First-principles data

At the r²SCAN level, a Ga atom (bonded to 5 O; 2.85 Å from the defect) at interstitial H (charge +1; as a hydroxyl; nearest metals Ga at 2.4 Å, Ga at 2.5 Å, Ga at 2.9 Å, Ga at 3.1 Å and Zn at 3.3 Å) in amorphous Ga-Zn oxide (Ga:Zn = 5:1) (remark: such values missed their lab check; a learned potential made the glass) shows a ⁷¹Ga NMR quadrupolar coupling parameter C_Q of 23.0 MHz and an EFG tensor asymmetry of 0.85.

At the r²SCAN level, a Ga atom (bonded to 4 O; 3.43 Å from the defect) at interstitial H (charge -1; as H on metal; nearest metals Ga at 1.6 Å, Ga at 2.7 Å, Zn at 2.8 Å, Zn at 3.0 Å and Ga at 3.0 Å) in amorphous Ga-Zn oxide (Ga:Zn = 2:1) (remark: such values missed their lab check; a learned potential made the glass; usually not the lowest form at this charge; includes a lasting rearrangement of the glass) shows a ⁷¹Ga NMR quadrupolar coupling parameter C_Q of -14.9 MHz and an EFG tensor asymmetry of 0.54.

At the LAK on r²SCAN geometries level, a Ga atom (bonded to 4 O; 2.82 Å from the defect) at interstitial H (charge -1; as a hydroxyl; nearest metals In at 2.5 Å, In at 2.6 Å, In at 2.7 Å, Ga at 2.8 Å and Ga at 3.1 Å) in amorphous In-Ga oxide (In:Ga = 2:1) (remark: such values missed their lab check; a learned potential made the glass; metals trap two of the electrons, and in HSE06 such forms are almost never as stable as charge +1; includes a lasting rearrangement of the glass; the sign means little, as η is near 1) shows a ⁷¹Ga NMR quadrupolar coupling parameter C_Q of 17.9 MHz.

According to LAK on r²SCAN geometries, a Ga atom (bonded to 5 O; 3.23 Å from the defect) at an O vacancy with one H 3.0 Å away (charge -1; as H on metal; the missing O was bonded to 3 Ga; the metals nearest to the vacant site are Ga at 1.0 Å, Ga at 1.8 Å, Ga at 2.5 Å, Ga at 3.0 Å and Ga at 3.2 Å) in amorphous Ga2O3 (a-Ga2O3) (remark: such values missed their lab check; a learned potential made the glass; metals trap two of the electrons; includes a lasting rearrangement of the glass) has a ⁷¹Ga NMR quadrupolar coupling parameter C_Q of -12.9 MHz.

At the LAK on r²SCAN geometries level, a Ga atom (bonded to 5 O; 3.83 Å from the defect) at interstitial H (charge +1; as a hydroxyl; nearest metals Ga at 2.5 Å, In at 2.6 Å, Ga at 2.7 Å, Ga at 2.8 Å and In at 3.2 Å) in In-Ga-O in the amorphous phase (In:Ga at. ratio 1:2) (remark: such values missed their lab check; a learned potential made the glass) shows a ⁷¹Ga NMR quadrupolar coupling parameter C_Q of -12.9 MHz.

At the HSE06 on r²SCAN geometries level, a Ga atom (bonded to 4 O; 3.96 Å from the defect) at interstitial H (charge -1; as a hydroxyl; nearest metals Ga at 2.5 Å, Ga at 2.6 Å, In at 2.8 Å, Ga at 2.8 Å and Ga at 3.6 Å) in amorphous mixed oxide of indium, gallium and zinc in the atomic proportions 1:4:1 (remark: such values missed their lab check; a learned potential made the glass; metals trap two of the electrons, and in HSE06 such forms are almost never as stable as charge +1) shows a ⁷¹Ga NMR quadrupolar coupling parameter C_Q of -17.2 MHz.

At the r²SCAN level, a Ga atom (neighbours O at 1.79, 1.90, 1.91 and 1.94 Å; nearest metal Ga at 2.81 Å; 2.4 Å from the defect) at an O vacancy (charge +2; the missing O was bonded to 1 Ga and 2 Zn; nearest metals Zn at 1.8 Å, Ga at 2.4 Å, Zn at 2.5 Å, Zn at 2.7 Å and Ga at 2.8 Å) in amorphous mixed oxide of indium, gallium and zinc in the atomic proportions 1:3:6 (remark: such values missed their lab check; a learned potential made the glass; includes a lasting rearrangement of the glass; the sign means little, as η is near 1) shows a ⁷¹Ga NMR quadrupolar coupling parameter C_Q of 29.2 MHz and an EFG tensor asymmetry of 0.98.

According to HSE06 on r²SCAN geometries, a Ga atom (bonded to 4 O; 3.52 Å from the defect) at an O vacancy holding two H (charge 0; as two H on metals; the missing O was bonded to 2 Ga and 1 Zn; nearest metals Ga at 1.8 Å, Zn at 2.0 Å, Zn at 3.0 Å, Zn at 3.1 Å and Ga at 3.2 Å) in Ga-Zn-O in the amorphous phase (Ga:Zn at. ratio 1:1) (remark: such values missed their lab check; a learned potential made the glass; includes a lasting rearrangement of the glass; the sign means little, as η is near 1) has a ⁷¹Ga NMR quadrupolar coupling parameter C_Q of 12.5 MHz.

At the HSE06 on r²SCAN geometries level, a Ga atom (bonded to 4 O; 2.80 Å from the defect) at an O vacancy (charge 0; the missing O was bonded to 3 In and 1 Ga; nearest metals In at 1.7 Å, In at 2.3 Å, Ga at 2.5 Å, Ga at 2.8 Å and In at 2.8 Å) in amorphous mixed oxide of indium, gallium and zinc in the atomic proportions 2:3:1 (remark: such values missed their lab check; a learned potential made the glass; the sign means little, as η is near 1) shows a ⁷¹Ga NMR quadrupolar coupling parameter C_Q of 21.1 MHz.

According to HSE06 on r²SCAN geometries, a Ga atom (bonded to 4 O; 2.24 Å from the defect) at interstitial H (charge -1; as a hydroxyl; nearest metals Zn at 2.2 Å, Ga at 2.2 Å, In at 2.7 Å, Zn at 2.8 Å and Ga at 3.1 Å) in amorphous mixed oxide of indium, gallium and zinc in the atomic proportions 1:2:1 (remark: such values missed their lab check; a learned potential made the glass; metals trap two of the electrons, and in HSE06 such forms are almost never as stable as charge +1) has a ⁷¹Ga NMR quadrupolar coupling parameter C_Q of -20.2 MHz.

According to LAK on r²SCAN geometries, a Ga atom (bonded to 4 O; 3.22 Å from the defect) at an O vacancy with one H 2.4 Å away (charge -1; as H on metal; the missing O was bonded to 4 Zn; the metals nearest to the vacant site are Zn at 1.6 Å, Zn at 1.6 Å, Zn at 1.8 Å, Zn at 2.3 Å and Zn at 3.2 Å) in Ga-Zn-O in the amorphous phase (Ga:Zn at. ratio 1:5) (remark: such values missed their lab check; a learned potential made the glass; the structure isn't a minimum in HSE06; it may ionize in a larger cell; metals trap two of the electrons, and in HSE06 such forms are almost never as stable as charge +1) has a ⁷¹Ga NMR quadrupolar coupling parameter C_Q of -14.6 MHz.

According to r²SCAN, a Ga atom (with a share of the trapped electrons; neighbours O at 1.89, 1.89, 2.02 and 2.16 Å; nearest metal In at 2.72 Å; 1.71 Å from the defect) at an O vacancy holding one H (charge -1; as H on metal; the missing O was bonded to 1 In and 3 Ga; nearest metals In at 1.5 Å, Ga at 1.7 Å, Ga at 2.1 Å, Ga at 2.7 Å and Ga at 3.0 Å) in In-Ga-O in the amorphous phase (In:Ga at. ratio 1:1) (remark: such values missed their lab check; a learned potential made the glass; metals trap two of the electrons, and in HSE06 such forms are almost never as stable as charge +1; includes a lasting rearrangement of the glass) has a ⁷¹Ga NMR quadrupolar coupling parameter C_Q of -17.7 MHz and an EFG tensor asymmetry of 0.69.

At the HSE06 on r²SCAN geometries level, a Ga atom (bonded to 4 O; 3.07 Å from the defect) at an O vacancy with one H 2.1 Å away (charge -1; as H on metal; the missing O was bonded to 2 Ga and 1 Zn; the metals nearest to the vacant site are Ga at 1.4 Å, Ga at 1.4 Å, Zn at 2.1 Å, In at 3.1 Å and Zn at 3.1 Å) in amorphous mixed oxide of indium, gallium and zinc in the atomic proportions 1:1:2 (remark: such values missed their lab check; a learned potential made the glass; metals trap two of the electrons, and in HSE06 such forms are almost never as stable as charge +1; the sign means little, as η is near 1) shows a ⁷¹Ga NMR quadrupolar coupling parameter C_Q of 13.3 MHz.

According to HSE06 on r²SCAN geometries, a Ga atom (bonded to 4 O; 3.80 Å from the defect) at an O vacancy holding one H (charge -1; as H on metal; the missing O was bonded to 1 In, 1 Ga and 2 Zn; nearest metals Ga at 1.7 Å, Zn at 1.9 Å, Zn at 1.9 Å, In at 2.6 Å and Ga at 3.2 Å) in amorphous In-Ga-Zn oxide (In:Ga:Zn = 4:2:3) (remark: such values missed their lab check; a learned potential made the glass; metals trap two of the electrons, and in HSE06 such forms are almost never as stable as charge +1) has a ⁷¹Ga NMR quadrupolar coupling parameter C_Q of 17.9 MHz.

According to r²SCAN, a Ga atom (bonded to 6 O; 3.81 Å from the defect) at an O vacancy holding one H (charge +1; as H on metal; the missing O was bonded to 2 In, 1 Ga and 1 Zn; nearest metals Ga at 1.8 Å, Zn at 2.1 Å, In at 2.2 Å, In at 2.5 Å and In at 3.4 Å) in amorphous mixed oxide of indium, gallium and zinc in the atomic proportions 3:2:1 (remark: such values missed their lab check; a learned potential made the glass) has a ⁷¹Ga NMR quadrupolar coupling parameter C_Q of 16.5 MHz and an EFG tensor asymmetry of 0.55.

At the LAK on r²SCAN geometries level, a Ga atom (bonded to 4 O; 3.90 Å from the defect) at an O vacancy holding one H (charge +1; as H on metal; the missing O was bonded to 2 In and 2 Zn; nearest metals Zn at 2.0 Å, In at 2.1 Å, In at 2.1 Å, Ga at 3.7 Å and Ga at 3.7 Å) in amorphous mixed oxide of indium, gallium and zinc in the atomic proportions 5:1:6 (remark: such values missed their lab check; a learned potential made the glass; includes a lasting rearrangement of the glass) shows a ⁷¹Ga NMR quadrupolar coupling parameter C_Q of -14.1 MHz.

According to LAK on r²SCAN geometries, a Ga atom (bonded to 4 O at 1.84 to 1.90 Å) in amorphous mixed oxide of indium, gallium and zinc in the atomic proportions 4:1:1 (non-defective cell, melt-quench realization 6) (remark: such values missed their lab check; a learned potential made the glass) has a ⁷¹Ga NMR quadrupolar coupling parameter C_Q of 17.8 MHz.

At the r²SCAN level, a Ga atom (bonded to 4 O and 1 H; to 4 O without the defect; 1.80 Å from the defect) at an O vacancy with two H 4.0 and 5.8 Å away (charge +2; as one H on metal and a hydroxyl; the missing O was bonded to 3 Ga; the metals nearest to the vacant site are Ga at 2.1 Å, Ga at 2.2 Å, Ga at 2.6 Å, Ga at 2.8 Å and Ga at 3.0 Å) in amorphous In-Ga oxide (In:Ga = 1:5) (remark: such values missed their lab check; a learned potential made the glass; includes a lasting rearrangement of the glass) shows a ⁷¹Ga NMR quadrupolar coupling parameter C_Q of -16.9 MHz and an EFG tensor asymmetry of 0.87.

At the LAK on r²SCAN geometries level, a Ga atom (bonded to 4 O; 3.07 Å from the defect) at an O vacancy with one H 2.0 Å away (charge -1; as H on metal; the missing O was bonded to 3 In; the metals nearest to the vacant site are In at 1.7 Å, In at 1.7 Å, In at 2.2 Å, Ga at 3.6 Å and Ga at 3.6 Å) in amorphous In-Ga-Zn oxide (In:Ga:Zn = 3:1:2) (remark: such values missed their lab check; a learned potential made the glass; metals trap two of the electrons, and in HSE06 such forms are almost never as stable as charge +1) shows a ⁷¹Ga NMR quadrupolar coupling parameter C_Q of -12.2 MHz.

At the r²SCAN level, a Ga atom (bonded to 4 O; 2.38 Å from the defect) at interstitial H (charge +1; as a hydroxyl; nearest metals Ga at 2.4 Å, Zn at 2.5 Å, Zn at 2.5 Å, Zn at 2.7 Å and Zn at 2.7 Å) in Ga-Zn-O in the amorphous phase (Ga:Zn at. ratio 1:2) (remark: such values missed their lab check; a learned potential made the glass; includes a lasting rearrangement of the glass) shows a ⁷¹Ga NMR quadrupolar coupling parameter C_Q of 14.1 MHz and an EFG tensor asymmetry of 0.24.